Relaxed structures from a DFT study of interstitial H in amorphous In-Si oxide (In:Si = 14:1)

They can include metastable forms and reference structures, such as a clean host or a free molecule. Learned potentials proposed many of the starting structures, and made any amorphous part.

A periodic cell (HIn56O92Si4, charge +1), relaxed in r2SCAN:
153
Lattice="12.577 0 0 0 12.577 0 0 0 12.577" pbc="T T T"
Si 6.399 4.666 0.006
In 0.249 3.509 0.232
In 3.171 9.049 0.371
In 4.216 12.207 0.424
O 7.199 1.804 0.545
O 5.011 4.113 0.64
O 3.256 6.629 0.62
In 9.058 2.825 0.702
O 2.25 3.371 0.711
O 7.687 8.651 0.69
O 7.388 11.427 0.71
O 11.347 7.328 0.834
O 12.319 11.477 0.758
O 7.721 4.51 0.884
In 1.102 6.71 0.885
O 1.239 8.742 0.902
In 11.812 9.412 0.879
O 2.493 11.099 0.894
O 12.182 1.758 1.032
O 4.241 1.619 1.117
O 9.761 0.877 1.719
O 0.285 4.995 1.728
In 6.017 9.942 1.69
In 10.752 5.491 1.788
O 9.868 10.271 1.856
In 4.293 5.516 2.049
O 4.324 8.75 2.172
In 5.964 1.701 2.32
O 9 6.47 2.34
O 5.062 11.775 2.351
In 8.462 11.949 2.444
In 2.693 2.32 2.522
O 9.789 3.697 2.512
In 8.849 8.466 2.486
In 1.043 11.362 2.496
In 11.209 1.975 2.956
O 12.365 9.566 2.974
In 7.825 4.941 3.058
O 2.134 0.425 3.218
O 5.858 6.353 3.22
O 1.508 6.99 3.178
O 6.344 3.535 3.336
O 7.474 9.958 3.274
O 3.261 4.259 3.365
O 7.363 0.743 3.483
O 0.613 2.771 3.585
In 2.94 8.445 3.624
O 12.048 12.506 3.591
In 1.168 4.877 3.72
In 10.865 10.669 3.906
O 11.691 5.758 3.985
O 4.401 1.583 4.056
In 12.211 7.795 4.135
O 2.251 10.325 4.093
In 3.833 11.998 4.081
O 10.069 8.494 4.274
O 9.357 11.831 4.735
Si 5.588 6.73 4.797
O 10.227 2.472 4.897
In 0.769 0.972 4.952
In 5.09 3.335 5.02
O 8.561 5.554 5.008
O 4.031 7.258 5.001
In 8.455 1.284 5.138
In 7.053 10.251 5.288
O 5.013 10.735 5.339
O 6.618 7.88 5.385
In 10.565 4.941 5.507
H 6.178 12.523 5.634
O 5.772 5.341 5.661
O 1.781 5.227 5.793
O 0.883 8.089 5.803
O 11.806 10.386 5.773
In 8.828 7.642 5.862
O 2.424 12.253 5.917
O 1.715 2.533 6.068
O 7.006 12.317 6.093
O 7.014 2.542 6.184
In 1.334 10.316 6.158
O 12.048 0.703 6.612
O 12.196 3.989 6.612
Si 1.244 3.966 6.688
In 7.535 4.567 6.698
In 2.667 7.013 6.735
O 8.525 9.643 6.665
In 10.549 11.783 6.677
O 10.617 6.833 6.762
O 4.302 3.051 6.921
In 3.147 1.34 7.025
In 10.8 2.384 6.999
O 9.207 0.899 7.248
O 9.557 4.197 7.222
O 2.993 9.204 7.193
In 4.466 10.715 7.36
O 7.893 6.654 7.62
In 12.226 7.976 7.585
O 4.834 0.249 7.832
In 6.83 1.065 7.833
O 4.234 6.278 7.952
In 5.981 7.355 8.055
O 0.493 9.934 8.122
O 1.831 4.091 8.203
O 6.039 9.508 8.193
O 1.408 7.125 8.517
O 6.428 4.317 8.561
In 8.122 10.254 8.646
O 2.099 0.782 8.723
In 4.162 4.185 8.673
In 9.657 6.066 8.69
O 10.156 11.218 8.702
O 11.068 2.053 9.061
O 7.569 12.173 9.213
O 11.078 8.266 9.267
In 2.162 9.174 9.299
O 3.759 10.77 9.413
In 9.511 0.621 9.544
In 0.471 1.529 9.609
O 7.505 2.067 9.605
O 11.449 5.439 9.577
In 3.892 0.367 9.837
Si 7.336 3.683 9.765
O 8.795 4.348 9.793
In 1.092 5.317 9.787
In 11.675 10.274 9.831
O 4.294 2.465 9.998
O 5.839 7.502 10.154
In 5.341 9.718 10.405
In 10.699 3.688 10.505
O 3.223 4.926 10.487
O 7.585 9.564 10.581
O 0.397 3.326 10.703
O 9.209 6.827 10.696
O 12.158 12.529 10.713
O 0.929 9.963 10.817
O 3.408 8.434 10.865
O 6.516 4.014 11.121
In 4.208 6.547 11.232
In 11.203 7.205 11.168
O 5.379 12.401 11.228
O 9.288 12.091 11.427
O 9.809 1.991 11.452
O 0.577 6.418 11.461
In 7.498 7.488 11.498
In 7.292 0.371 11.642
O 2.676 0.614 11.581
O 10.706 9.465 11.654
In 1.243 11.715 11.837
In 3.668 2.865 11.916
In 8.815 10.202 12.245
O 6.047 6.262 12.448
O 4.954 10.052 12.43
In 10.961 0.416 12.549
O 10.771 4.314 12.543

A periodic cell (HIn56O92Si4, charge +1), relaxed in HSE06:
153
Lattice="12.577 0 0 0 12.577 0 0 0 12.577" pbc="T T T"
In 0.232 3.528 0.218
In 3.167 9.072 0.371
In 4.203 12.213 0.451
O 7.214 1.813 0.623
O 5.009 4.113 0.613
O 3.265 6.624 0.62
In 9.066 2.839 0.719
O 2.222 3.313 0.678
O 7.699 8.65 0.672
O 7.416 11.408 0.749
O 11.331 7.343 0.81
O 1.225 8.736 0.829
O 12.316 11.492 0.77
O 7.711 4.51 0.896
In 1.111 6.716 0.867
In 11.81 9.424 0.877
O 2.48 11.099 0.908
O 12.135 1.8 1.026
O 4.245 1.62 1.163
O 9.765 0.865 1.726
O 0.281 5.018 1.713
In 6.015 9.949 1.688
In 10.748 5.508 1.77
O 9.871 10.258 1.88
In 4.283 5.487 2.033
O 4.315 8.768 2.155
In 5.966 1.697 2.368
O 9.001 6.474 2.353
O 5.045 11.757 2.361
In 2.668 2.327 2.517
O 9.798 3.715 2.504
In 8.852 8.468 2.487
In 1.045 11.374 2.509
In 8.49 11.937 2.478
In 11.206 1.973 2.958
O 12.378 9.567 2.965
In 7.84 4.932 3.063
O 2.147 0.434 3.224
O 5.821 6.323 3.213
O 1.512 7.017 3.17
O 3.198 4.263 3.297
O 7.46 9.932 3.279
O 6.368 3.525 3.368
O 7.371 0.719 3.499
O 0.606 2.774 3.583
In 2.963 8.445 3.624
O 12.073 12.505 3.597
In 1.155 4.888 3.703
In 10.887 10.659 3.913
O 11.702 5.775 3.995
O 4.434 1.57 4.087
In 12.234 7.804 4.129
O 2.26 10.316 4.1
In 3.827 12.004 4.095
O 10.084 8.483 4.276
O 9.395 11.829 4.719
Si 5.577 6.698 4.791
O 10.226 2.436 4.882
In 0.77 0.987 4.951
O 8.577 5.554 5.013
O 4.029 7.251 5.005
In 8.477 1.254 5.138
In 5.172 3.264 5.083
In 7.007 10.204 5.284
O 6.616 7.848 5.356
O 4.994 10.736 5.357
In 10.585 4.989 5.53
H 6.209 12.516 5.566
O 5.782 5.311 5.651
O 1.768 5.236 5.779
O 0.872 8.092 5.815
O 11.827 10.424 5.772
In 8.826 7.636 5.855
O 2.402 12.265 5.92
O 1.722 2.541 6.068
O 7.002 12.298 6.068
O 7.036 2.537 6.194
In 1.341 10.313 6.16
O 12.065 0.737 6.618
O 12.193 3.986 6.593
Si 1.241 3.974 6.673
In 7.549 4.575 6.705
In 2.667 7.012 6.74
O 8.473 9.607 6.654
In 10.589 11.814 6.68
O 10.609 6.853 6.794
In 10.791 2.392 6.987
O 4.307 3.017 6.952
In 3.111 1.335 7.057
O 9.231 0.886 7.212
O 9.564 4.201 7.205
O 2.989 9.222 7.21
In 4.474 10.712 7.379
O 7.888 6.647 7.617
In 12.24 7.973 7.604
O 4.808 0.245 7.843
In 6.802 1.042 7.8
O 4.252 6.274 7.914
In 5.984 7.346 8.065
O 0.494 9.927 8.116
O 1.818 4.112 8.186
O 6.029 9.487 8.185
O 1.42 7.132 8.517
O 6.428 4.326 8.571
In 8.11 10.253 8.621
In 4.156 4.186 8.675
In 9.652 6.064 8.694
O 10.16 11.216 8.693
O 2.092 0.81 8.77
O 11.026 2.036 9.059
O 7.558 12.159 9.134
O 11.134 8.266 9.302
In 2.165 9.193 9.301
O 3.793 10.776 9.433
In 9.448 0.622 9.522
O 7.545 2.067 9.516
In 0.428 1.527 9.604
O 11.436 5.432 9.574
Si 7.352 3.665 9.745
O 8.796 4.358 9.784
In 1.086 5.316 9.778
In 11.674 10.274 9.828
In 3.907 0.371 9.859
O 4.263 2.477 10.021
O 5.829 7.521 10.155
O 3.218 4.977 10.437
In 5.34 9.69 10.408
In 10.686 3.683 10.506
O 7.583 9.573 10.564
O 0.364 3.319 10.69
O 9.209 6.859 10.672
O 12.158 12.556 10.748
O 0.941 10.021 10.782
O 3.402 8.442 10.875
O 6.568 3.92 11.136
In 4.198 6.555 11.236
In 11.203 7.188 11.17
O 5.394 12.497 11.286
O 9.243 12.117 11.42
O 9.786 2.011 11.477
O 0.56 6.379 11.464
In 7.5 7.494 11.485
O 2.706 0.577 11.608
O 10.705 9.508 11.66
In 7.296 0.37 11.764
In 3.682 2.809 11.948
In 1.232 11.729 11.855
In 8.811 10.204 12.229
O 6.066 6.224 12.373
O 4.954 10.078 12.423
In 10.949 0.434 12.548
O 10.769 4.343 12.53
Si 6.41 4.637 12.562

A periodic cell (HIn56O92Si4, charge -1), relaxed in r2SCAN:
153
Lattice="12.577 0 0 0 12.577 0 0 0 12.577" pbc="T T T"
Si 6.356 4.744 0.023
In 10.997 0.436 0.053
In 0.224 3.573 0.181
In 3.179 9.063 0.327
In 4.19 12.269 0.374
O 7.245 1.728 0.599
O 3.241 6.691 0.569
O 7.369 11.439 0.606
In 9.045 2.849 0.702
O 2.212 3.378 0.655
O 4.973 4.189 0.659
O 7.701 8.67 0.712
O 1.216 8.776 0.736
O 12.348 11.499 0.737
O 2.508 11.113 0.846
O 7.68 4.502 0.875
In 1.085 6.747 0.86
O 11.39 7.336 0.851
In 11.785 9.437 0.895
O 12.179 1.827 1.028
O 4.247 1.681 1.077
In 6.019 9.997 1.647
O 0.278 5.016 1.705
O 9.762 0.923 1.785
In 10.754 5.511 1.789
O 9.879 10.28 1.855
In 4.257 5.624 2.044
O 4.342 8.764 2.143
In 5.969 1.613 2.334
O 9.001 6.463 2.272
O 5.074 11.867 2.275
In 8.432 11.99 2.321
In 2.692 2.366 2.476
O 9.811 3.705 2.487
In 1.081 11.397 2.469
In 8.777 8.472 2.609
O 12.467 9.658 2.924
In 11.236 2.043 2.957
In 7.805 4.974 3.053
O 1.505 7.048 3.099
O 2.154 0.453 3.173
O 7.476 10.191 3.2
O 3.194 4.318 3.263
O 5.827 6.3 3.319
O 6.509 3.395 3.383
O 7.299 0.574 3.645
O 0.625 2.793 3.575
In 2.973 8.467 3.622
O 12.028 12.555 3.556
In 1.163 4.91 3.698
In 10.882 10.687 3.876
O 4.382 1.618 3.975
O 11.708 5.768 3.978
In 12.262 7.834 4.068
O 2.328 10.356 4.068
In 3.881 12.039 4.068
H 7.815 7.947 4.165
O 10.284 8.56 4.202
O 9.317 11.812 4.831
In 0.766 0.981 4.93
O 10.258 2.516 4.881
Si 5.436 6.577 4.909
O 3.844 7.037 4.899
O 8.544 5.471 5.002
In 8.513 1.379 5.102
In 5.216 3.175 5.067
In 7.305 10.719 5.219
O 5.136 10.835 5.223
In 10.568 4.985 5.517
O 5.704 5.147 5.67
O 11.893 10.503 5.717
O 1.729 5.239 5.78
O 6.207 7.682 5.803
In 8.74 7.661 5.757
O 0.922 8.124 5.755
O 2.401 12.313 5.856
O 1.688 2.539 6.059
In 1.408 10.347 6.129
O 7.028 2.463 6.221
O 12.04 0.75 6.599
O 12.173 4 6.618
O 8.57 9.572 6.599
Si 1.218 3.971 6.668
In 7.546 4.561 6.72
O 10.591 6.864 6.7
In 2.646 7.031 6.721
In 10.579 11.803 6.676
O 4.253 3.046 6.902
In 3.117 1.343 7.033
In 10.782 2.402 7.016
O 7.01 11.691 7.017
O 3.087 9.283 7.121
O 9.195 0.915 7.189
O 9.562 4.185 7.222
In 4.738 10.794 7.282
In 12.216 7.978 7.509
O 7.931 6.614 7.595
O 4.816 0.342 7.858
In 6.914 0.998 7.906
O 4.176 6.274 7.946
In 5.976 7.329 7.957
O 0.492 9.907 8.059
O 1.801 4.088 8.187
O 6.015 9.437 8.298
O 6.367 4.403 8.537
O 1.386 7.148 8.479
In 8.001 10.397 8.499
In 4.122 4.207 8.632
O 2.053 0.738 8.701
In 9.655 6.145 8.684
O 10.188 11.197 8.677
O 11.076 2.058 9.069
O 11.086 8.193 9.23
In 2.236 9.261 9.196
O 3.82 10.806 9.357
O 11.417 5.423 9.543
O 7.764 12.285 9.535
In 0.505 1.572 9.634
O 7.299 2.147 9.635
In 9.751 0.505 9.695
In 1.067 5.341 9.745
In 3.875 0.382 9.815
Si 7.241 3.75 9.756
O 8.725 4.369 9.772
In 11.674 10.186 9.785
O 4.2 2.505 9.967
O 5.865 7.407 10.117
In 5.343 9.657 10.366
In 10.626 3.702 10.473
O 3.183 4.953 10.477
O 7.606 9.567 10.537
O 12.117 0.011 10.697
O 0.369 3.367 10.671
O 9.208 6.813 10.734
O 0.963 10.014 10.705
O 3.421 8.449 10.795
O 6.427 4.147 11.109
In 4.214 6.556 11.181
In 11.194 7.189 11.189
O 5.348 12.524 11.235
O 2.611 0.648 11.54
O 9.769 1.993 11.452
O 0.54 6.358 11.458
In 7.489 7.52 11.489
In 7.32 0.399 11.567
O 10.743 9.409 11.629
O 9.452 12.047 11.582
In 1.226 11.716 11.789
In 3.663 2.923 11.891
In 8.822 10.17 12.207
O 4.956 10.064 12.382
O 10.737 4.344 12.507
O 6.029 6.346 12.52

A periodic cell (HIn56O92Si4, charge -1), relaxed in HSE06:
153
Lattice="12.577 0 0 0 12.577 0 0 0 12.577" pbc="T T T"
Si 6.36 4.741 0.007
In 10.998 0.437 0.083
In 0.213 3.575 0.18
In 3.175 9.079 0.33
In 4.187 12.268 0.387
O 7.261 1.704 0.617
O 2.192 3.315 0.64
O 4.966 4.198 0.629
O 3.242 6.691 0.57
O 7.384 11.423 0.615
In 9.041 2.841 0.708
O 7.718 8.665 0.702
O 1.208 8.771 0.686
O 12.354 11.502 0.746
In 1.082 6.753 0.84
O 11.383 7.341 0.84
O 2.5 11.115 0.85
O 7.664 4.489 0.882
In 11.79 9.439 0.893
O 12.14 1.855 1.038
O 4.258 1.679 1.103
In 6.02 10 1.644
O 0.274 5.03 1.688
O 9.763 0.909 1.805
In 10.746 5.514 1.77
O 9.883 10.268 1.872
In 4.248 5.603 2.03
O 4.33 8.788 2.136
In 5.981 1.613 2.347
O 9.001 6.459 2.287
O 5.068 11.858 2.276
In 8.438 11.974 2.326
In 2.687 2.36 2.481
O 9.814 3.708 2.468
In 1.086 11.4 2.479
In 8.785 8.47 2.616
O 12.477 9.66 2.916
In 11.23 2.043 2.967
In 7.813 4.962 3.057
O 1.5 7.062 3.087
O 2.166 0.449 3.18
O 3.149 4.322 3.212
O 7.468 10.182 3.206
O 5.792 6.284 3.313
O 6.52 3.387 3.393
O 7.319 0.569 3.64
O 0.622 2.789 3.578
In 2.978 8.459 3.612
O 12.046 12.552 3.561
In 1.146 4.909 3.684
In 10.898 10.682 3.884
O 4.399 1.614 3.983
O 11.711 5.773 3.979
In 12.272 7.835 4.06
O 2.341 10.342 4.077
In 3.886 12.039 4.073
H 7.828 7.949 4.179
O 10.305 8.561 4.2
O 9.326 11.784 4.838
In 0.766 0.984 4.934
O 10.248 2.493 4.866
Si 5.419 6.552 4.906
O 3.833 7.039 4.902
O 8.549 5.469 5.002
In 8.52 1.362 5.1
In 5.252 3.131 5.097
In 7.312 10.715 5.229
O 5.149 10.875 5.249
In 10.573 5.014 5.525
O 5.702 5.119 5.649
O 11.911 10.542 5.716
O 1.718 5.232 5.765
O 6.195 7.648 5.799
In 8.742 7.661 5.767
O 0.909 8.116 5.758
O 2.389 12.316 5.864
O 1.688 2.536 6.067
In 1.409 10.336 6.125
O 7.046 2.457 6.225
O 12.037 0.776 6.593
O 12.165 3.994 6.596
O 8.529 9.554 6.616
Si 1.209 3.969 6.658
In 7.547 4.57 6.714
O 10.586 6.871 6.714
In 2.641 7.022 6.719
In 10.6 11.829 6.677
O 4.251 3.028 6.914
In 10.768 2.41 7.007
O 7.024 11.698 7.029
In 3.103 1.337 7.051
O 3.079 9.302 7.132
O 9.203 0.912 7.154
O 9.558 4.188 7.2
In 4.737 10.802 7.294
In 12.228 7.952 7.518
O 7.926 6.613 7.595
O 4.815 0.342 7.87
In 6.931 0.994 7.907
O 4.191 6.272 7.907
In 5.974 7.341 7.949
O 0.489 9.877 8.049
O 1.781 4.102 8.176
O 6.01 9.445 8.3
O 6.366 4.414 8.53
O 1.391 7.136 8.467
In 7.994 10.414 8.502
In 4.117 4.212 8.627
O 2.057 0.776 8.734
In 9.643 6.132 8.686
O 10.218 11.208 8.678
O 11.061 2.054 9.064
O 11.112 8.174 9.241
In 2.24 9.286 9.191
O 3.834 10.815 9.365
O 11.398 5.413 9.54
In 0.49 1.595 9.632
O 7.281 2.152 9.602
O 7.807 12.3 9.551
In 9.79 0.487 9.738
Si 7.24 3.748 9.738
In 1.06 5.345 9.742
In 3.891 0.395 9.827
O 8.725 4.361 9.754
In 11.673 10.149 9.769
O 4.173 2.525 9.99
O 5.849 7.433 10.115
O 3.18 5.002 10.431
In 5.333 9.648 10.365
In 10.615 3.698 10.476
O 7.604 9.581 10.535
O 12.124 0.078 10.74
O 0.352 3.375 10.674
O 9.196 6.827 10.719
O 0.963 10.078 10.665
O 3.407 8.462 10.798
O 6.452 4.127 11.107
In 4.203 6.573 11.18
In 11.178 7.176 11.192
O 5.354 12.559 11.262
O 0.519 6.353 11.45
O 9.763 1.997 11.464
In 7.483 7.533 11.474
In 7.329 0.38 11.588
O 2.644 0.616 11.557
O 10.749 9.412 11.63
O 9.463 12.044 11.613
In 1.218 11.735 11.798
In 3.673 2.885 11.919
In 8.829 10.163 12.206
O 4.957 10.064 12.378
O 10.735 4.353 12.498
O 6.039 6.338 12.482

A periodic cell (HIn56O92Si4, charge +1), relaxed in r2SCAN:
153
Lattice="12.577 0 0 0 12.577 0 0 0 12.577" pbc="T T T"
Si 6.415 4.643 -0.001
In 0.24 3.498 0.213
In 3.138 9.009 0.346
O 7.249 1.816 0.452
O 3.235 6.579 0.541
In 4.246 12.135 0.478
In 9.11 2.861 0.66
O 2.234 3.315 0.677
O 5.087 4.038 0.734
O 7.661 8.61 0.692
O 7.326 11.387 0.707
O 12.31 11.487 0.778
O 7.738 4.51 0.884
In 1.102 6.698 0.888
O 11.38 7.316 0.862
O 1.217 8.735 0.914
In 11.795 9.417 0.92
O 2.487 11.071 0.908
O 12.122 1.77 1.026
O 4.226 1.57 1.065
O 9.703 0.904 1.709
O 0.289 4.973 1.718
In 5.979 9.813 1.724
In 10.777 5.483 1.799
O 9.838 10.241 1.807
In 4.335 5.624 2.026
In 5.944 2.078 2.076
O 4.296 8.562 2.133
O 9.036 6.484 2.324
O 5.022 11.618 2.4
In 8.433 11.945 2.359
In 2.711 2.339 2.52
O 9.801 3.704 2.517
In 8.833 8.467 2.509
In 1.041 11.366 2.518
In 11.19 1.962 2.962
O 12.328 9.614 3.008
In 7.886 4.986 3.087
O 2.154 0.429 3.22
O 3.234 4.322 3.248
O 1.486 7.014 3.172
O 5.899 6.364 3.283
O 7.392 9.828 3.302
O 7.184 0.824 3.376
O 6.445 3.576 3.387
O 0.614 2.774 3.572
In 2.952 8.435 3.646
O 12.036 12.512 3.629
In 1.187 4.89 3.699
H 6.452 0.396 3.849
O 4.448 1.629 3.944
O 11.7 5.777 3.987
In 10.81 10.698 3.952
In 12.211 7.818 4.118
O 2.249 10.312 4.097
In 3.855 12 4.12
O 10.065 8.522 4.299
O 9.104 11.767 4.404
In 0.808 1.01 4.926
O 10.212 2.271 4.87
Si 5.551 6.649 4.868
O 8.588 5.633 5.036
O 3.984 7.175 4.998
In 5.235 3.201 5.092
In 8.464 1.164 5.218
In 7.147 10.553 5.263
O 5.018 10.662 5.313
In 10.616 5.105 5.592
O 6.506 7.753 5.623
O 5.742 5.231 5.681
O 1.785 5.257 5.775
O 0.854 8.119 5.81
O 11.806 10.466 5.781
In 8.764 7.714 5.89
O 2.431 12.256 5.905
O 1.813 2.573 6.011
In 1.365 10.309 6.144
O 7.011 12.455 6.063
O 7.107 2.59 6.191
O 12.231 3.98 6.548
O 12.237 0.797 6.712
Si 1.279 3.975 6.65
In 7.581 4.609 6.717
In 2.663 7.01 6.75
O 8.501 9.692 6.664
O 10.604 6.919 6.794
In 10.856 11.825 6.948
In 10.82 2.407 6.951
O 4.405 2.918 6.988
In 3.109 1.314 7.076
O 9.392 0.79 7.24
O 9.608 4.203 7.195
O 2.985 9.202 7.185
In 4.501 10.693 7.329
In 12.232 8.006 7.611
O 7.933 6.67 7.67
In 6.712 1.038 7.773
O 4.773 0.19 7.873
O 4.234 6.279 7.959
In 5.986 7.387 7.975
O 0.458 9.984 8.12
O 1.852 4.095 8.171
O 6.039 9.532 8.241
O 1.405 7.14 8.524
O 6.424 4.383 8.562
In 8.1 10.301 8.642
In 4.189 4.169 8.655
O 2.074 0.75 8.761
In 9.668 6.157 8.751
O 10.159 11.21 8.821
O 11.055 2.077 9.034
O 7.544 12.212 9.243
O 11.086 8.248 9.304
In 2.161 9.2 9.29
O 3.742 10.739 9.406
In 9.453 0.683 9.546
O 7.53 2.11 9.461
In 0.431 1.518 9.586
O 11.461 5.445 9.556
Si 7.342 3.705 9.731
O 8.796 4.384 9.778
In 1.098 5.305 9.774
In 3.873 0.314 9.861
In 11.669 10.251 9.918
O 4.31 2.423 9.986
O 5.843 7.485 10.12
In 5.332 9.704 10.407
In 10.701 3.7 10.467
O 3.225 4.884 10.465
O 7.589 9.564 10.582
O 0.397 3.321 10.683
O 12.158 12.524 10.731
O 9.221 6.828 10.767
O 3.394 8.416 10.842
O 0.948 9.963 10.834
O 6.533 3.982 11.115
In 4.2 6.532 11.159
In 11.219 7.192 11.217
O 5.359 12.322 11.243
O 9.813 1.989 11.408
O 0.579 6.383 11.466
In 7.468 7.479 11.487
O 9.275 12.073 11.456
In 7.271 0.294 11.626
O 2.683 0.598 11.602
O 10.71 9.435 11.689
In 3.621 2.81 11.874
In 1.242 11.723 11.863
In 8.802 10.164 12.257
O 6.008 6.223 12.436
O 4.943 9.983 12.45
In 10.938 0.404 12.543
O 10.763 4.316 12.522

A periodic cell (HIn56O92Si4, charge +1), relaxed in HSE06:
153
Lattice="12.577 0 0 0 12.577 0 0 0 12.577" pbc="T T T"
In 0.232 3.516 0.209
In 3.131 9.044 0.343
O 7.27 1.81 0.519
In 4.23 12.149 0.488
O 3.246 6.576 0.556
In 9.118 2.874 0.667
O 2.215 3.272 0.663
O 5.085 4.041 0.704
O 7.664 8.611 0.667
O 7.347 11.374 0.729
O 11.367 7.322 0.847
O 12.305 11.495 0.786
O 7.733 4.509 0.889
In 1.109 6.707 0.873
O 1.2 8.733 0.856
In 11.786 9.423 0.927
O 2.471 11.082 0.922
O 12.094 1.803 1.02
O 4.229 1.58 1.102
O 9.721 0.905 1.702
O 0.282 4.995 1.708
In 5.975 9.835 1.713
In 10.768 5.496 1.786
O 9.829 10.223 1.808
In 4.32 5.571 2.016
In 5.948 2.055 2.117
O 4.276 8.624 2.114
O 9.031 6.485 2.34
In 8.469 11.957 2.345
O 5.014 11.63 2.399
In 2.694 2.338 2.525
O 9.809 3.716 2.512
In 8.821 8.467 2.507
In 1.033 11.373 2.53
In 11.193 1.961 2.96
O 12.322 9.619 3.008
In 7.896 4.971 3.089
O 2.155 0.431 3.227
O 3.179 4.317 3.209
O 1.48 7.034 3.164
O 5.845 6.338 3.276
O 7.353 9.765 3.308
O 7.193 0.797 3.389
O 6.453 3.568 3.396
O 0.606 2.775 3.573
In 2.965 8.427 3.634
O 12.047 12.509 3.637
In 1.166 4.9 3.689
H 6.467 0.342 3.836
O 4.457 1.628 3.957
O 11.701 5.796 3.997
In 10.814 10.691 3.976
In 12.22 7.827 4.116
O 2.254 10.297 4.099
In 3.849 12.002 4.121
O 10.065 8.517 4.304
O 9.086 11.725 4.365
In 0.81 1.02 4.926
O 10.214 2.204 4.858
Si 5.529 6.615 4.867
O 8.594 5.628 5.038
O 3.97 7.17 4.999
In 5.272 3.155 5.122
In 8.486 1.114 5.237
In 7.147 10.543 5.244
O 5.026 10.705 5.33
In 10.626 5.146 5.612
O 6.49 7.704 5.625
O 5.741 5.193 5.664
O 1.767 5.265 5.763
O 0.837 8.124 5.819
O 11.827 10.512 5.783
In 8.75 7.7 5.887
O 2.421 12.265 5.904
O 1.817 2.582 6.009
In 1.376 10.301 6.136
O 7.051 12.424 6.089
O 7.122 2.566 6.2
O 12.223 3.976 6.52
Si 1.27 3.981 6.637
O 12.277 0.836 6.731
In 7.583 4.599 6.713
O 8.447 9.653 6.662
O 10.595 6.934 6.824
In 2.661 7.009 6.753
In 10.818 2.409 6.939
O 4.396 2.903 7.003
In 10.957 11.847 7.017
In 3.083 1.315 7.092
O 9.449 0.762 7.23
O 9.608 4.191 7.162
O 2.982 9.222 7.195
In 4.51 10.696 7.338
In 12.243 8.007 7.625
O 7.929 6.651 7.668
In 6.7 1.021 7.768
O 4.761 0.195 7.879
O 4.253 6.276 7.914
In 5.99 7.387 7.962
O 0.455 9.989 8.108
O 1.826 4.114 8.157
O 6.029 9.521 8.238
O 1.416 7.155 8.521
O 6.425 4.376 8.567
In 8.087 10.312 8.621
In 4.186 4.175 8.652
O 2.078 0.785 8.795
In 9.66 6.148 8.753
O 10.179 11.203 8.836
O 11.043 2.072 9.033
O 7.554 12.21 9.21
O 11.142 8.242 9.336
In 2.169 9.226 9.286
O 7.557 2.109 9.407
O 3.773 10.747 9.419
In 9.431 0.686 9.537
In 0.418 1.534 9.591
O 11.448 5.438 9.552
Si 7.356 3.691 9.715
O 8.802 4.384 9.761
In 1.095 5.314 9.768
In 3.888 0.325 9.873
In 11.672 10.233 9.93
O 4.274 2.445 10.008
O 5.83 7.502 10.112
O 3.219 4.942 10.413
In 5.328 9.67 10.4
In 10.697 3.696 10.467
O 7.59 9.572 10.565
O 0.376 3.326 10.684
O 9.219 6.85 10.744
O 0.965 10.019 10.801
O 12.171 12.563 10.76
O 3.384 8.424 10.854
O 6.581 3.913 11.124
In 4.192 6.544 11.171
In 11.214 7.177 11.221
O 5.37 12.433 11.291
O 9.796 2 11.414
O 0.559 6.349 11.472
In 7.468 7.485 11.466
O 9.256 12.088 11.465
O 2.709 0.567 11.62
In 7.283 0.3 11.701
O 10.711 9.453 11.697
In 3.633 2.765 11.907
In 1.233 11.738 11.88
In 8.801 10.16 12.243
O 6.029 6.194 12.368
O 4.937 10.023 12.43
In 10.941 0.423 12.536
O 10.755 4.326 12.517
Si 6.427 4.622 12.557
